Computed values

N_O in a-InGaZnO₄, mean over 3 sites with 2 In + 1 Ga + 1 Zn around the replaced O / hybrid DFT (HSE06) (remark: a learned potential made the glass; not checked against measurements, and a related check on crystals missed; the RPA puts such levels lower in energy) / (1+/1-) CTL below the CBM 0.89 eV
N on O's site in amorphous In-Ga-Zn oxide (In:Ga:Zn = 5:1:6), at an O site originally bonded to Zn at 1.91 Å, Zn at 1.93 Å, Zn at 1.94 Å, Zn at 1.98 Å / DFT (r2SCAN) (remark: a learned potential made the glass; not checked against measurements, and a related check on crystals missed; a single hole may be bound too weakly; one site in one model) / (0/1-) CTL below the CBM 0.36 eV / acceptor ionization energy (0/1-) 0.75 eV
substitutional F on the O site in amorphous In-Ga-O (In:Ga = 1:1), at an O site with original Ga–O bonds of 1.98 and 2.04 Å and In–O bonds of 2.16 and 2.54 Å / HSE06 (relaxed in HSE06) (remark: a learned potential made the glass; not checked against measurements; one site in one model) / (1+/1-) CTL below the CBM -0.73 eV
O interstitial in amorphous In-Ga-Zn-O (In:Ga:Zn = 1:2:1), at a site where it rests at charge 0 as a peroxide ion, with O bonded to Zn at 2.00 Å, Zn at 2.03 Å, Zn at 2.14 Å, and O bonded to Ga at 2.03 Å / hybrid DFT (HSE06) (remark: a learned potential made the glass; not checked against measurements, and a related check on crystals missed; the RPA puts such levels lower in energy; one site in one model) / (0/2-) CTL below the CBM 1.05 eV
interstitial H in non-crystalline In-Ga oxide of metal ratio In:Ga = 3:1, 180-atom cell, configuration 2 / DFT (r2SCAN) (remark: a learned potential made the glass; not checked against measurements; the RPA puts such levels lower in energy) / position of the (+1/-1) defect level below the bottom of the conduction band (energetically most favourable site for each charge, hydride centres only at -1) -1.36 eV
substitutional N on the O site in amorphous In-Zn-O (In:Zn = 1:5), O site, original bond lengths 1.94 Å (Zn), 2.09 Å (In), 2.25 Å (In) / HSE06 (relaxed in HSE06) (remark: a learned potential made the glass; not checked against measurements, and a related check on crystals missed; one site in one model; may include the glass's own relaxation) / donor ionization energy (1+/0) -0.10 eV / (0/1-) CTL below the CBM 0.73 eV / (1+/1-) CTL above the VBM 1.83 eV / (1+/0) CTL above the VBM 2.24 eV / acceptor ionization energy (0/1-) 1.41 eV
an interstitial O2 molecule in amorphous In-Ga-Zn oxide (In:Ga:Zn = 2:1:1), at a site beside a void where it rests at charge 0 as a triplet O2 molecule, with O bonded to Zn at 2.43 Å, and O bonded to no metal / HSE06 (relaxed in HSE06) (remark: a learned potential made the glass; not checked against measurements, and a related check on crystals missed; one site in one model) / (0/2-) CTL below the CBM 0.50 eV / (0/1-) CTL below the CBM 0.14 eV / (1-/2-) CTL below the CBM 0.86 eV
Na adatom defect in free-standing monolayer h-BN / r2SCAN+rVV10 (remark: the conduction band edge is a weakly bound state; such values missed their lab check) / donor ionization energy (1+/0) 2.91 eV
H interstitial in amorphous In-Ga-Zn-O (In:Ga:Zn = 1:4:1), 174-atom cell, configuration 5 / DFT (r2SCAN) (remark: a learned potential made the glass; not checked against measurements; the RPA puts such levels lower in energy) / position of the (+1/-1) defect level below the bottom of the conduction band (energetically most favourable site for each charge, hydride centres only at -1) -0.84 eV
F_O in a-Ga₂O₃, O site originally coordinated by three Ga atoms at 1.84, 1.84 and 1.91 Å / HISS (remark: a learned potential made the glass; not checked against measurements; one site in one model; may include the glass's own relaxation; the ion has left its site, so it's more like an interstitial near a neutral vacancy) / (1+/1-) CTL below the CBM 0.78 eV
interstitial H in non-crystalline In-Ga oxide of metal ratio In:Ga = 1:2, average of all samples / hybrid DFT (HSE06) (remark: a learned potential made the glass; not checked against measurements; the RPA puts such levels lower in energy) / position of the (+1/-1) defect level below the bottom of the conduction band (energetically most favourable site for each charge, hydride centres only at -1) -0.73 eV / energy of the conduction band minimum relative to the (+1/-1) transition level, between each charge state's most favourable site -0.44 eV
interstitial O in non-crystalline In-Ga oxide of metal ratio In:Ga = 2:1, mean across sites / HISS (remark: a learned potential made the glass; not checked against measurements, and a related check on crystals missed) / (0/2-) CTL below the CBM 1.24 eV / (0/2-) CTL above the VBM 2.14 eV
self-trapped holes (a peroxide at charge +2) in amorphous Ga-Zn oxide (Ga:Zn = 2:1), on atoms within a few Å of an O site at the top of the valence band, originally bonded to Zn at 1.81 Å, Zn at 1.84 Å, Zn at 1.91 Å / DFT (r2SCAN) (remark: a learned potential made the glass; not checked against measurements, and a related check on crystals missed; one site in one model; the holes would rather be in the valence band) / (2+/0) CTL below the CBM 1.99 eV / (2+/0) CTL above the VBM -0.44 eV
a-InGaZnO (In:Ga:Zn = 3:1:1) with one O atom replaced by N, where the host O atom was bonded to Zn at 1.96, 2.06 and 2.14 Å and to In at 2.08 Å / DFT (r2SCAN) (remark: a learned potential made the glass; not checked against measurements, and a related check on crystals missed; a single hole may be bound too weakly; one site in one model; in a larger cell the conduction band may take its electrons) / (0/1-) CTL below the CBM -0.14 eV / acceptor ionization energy (0/1-) 1.45 eV
O interstitial in amorphous In-Ga-Zn-O (In:Ga:Zn = 3:2:1), at a site where it rests at charge 0 as a peroxide ion, with O bonded to Zn at 2.10 Å, In at 2.13 Å, In at 2.37 Å, and O bonded to Ga at 2.08 Å, In at 2.27 Å, In at 2.58 Å / hybrid DFT (HSE06) (remark: a learned potential made the glass; not checked against measurements, and a related check on crystals missed; the RPA puts such levels lower in energy; one site in one model) / (0/2-) CTL below the CBM 0.73 eV
a-InGaZnO (In:Ga:Zn = 1:1:2) with one O atom replaced by N, at an O site with original bond lengths of 1.96, 1.97 and 2.12 Å (Zn–O) and 2.17 Å (In–O) / HSE06 (relaxed in HSE06) (remark: a learned potential made the glass; not checked against measurements, and a related check on crystals missed; the RPA puts such levels lower in energy; one site in one model) / (1+/1-) CTL below the CBM 1.23 eV